Simulation summary

## triclinic Ge4 S3 Se1 (space group P-1), bismuth at the selenium position (BiSe), ordered phase of the alloy
DD-RSH-CAM results
minimum Bi–Ge interatomic distance in charge state +1: 2.78 angstrom
displacement of Bi from the lattice site in charge state +1: 0.30 angstrom
minimum Bi–Ge interatomic distance in charge state 0: 2.76 angstrom
displacement of Bi from the lattice site in charge state 0: 0.03 angstrom
minimum Bi–Ge interatomic distance in charge state -1: 2.74 angstrom
displacement of Bi from the lattice site in charge state -1: 0.21 angstrom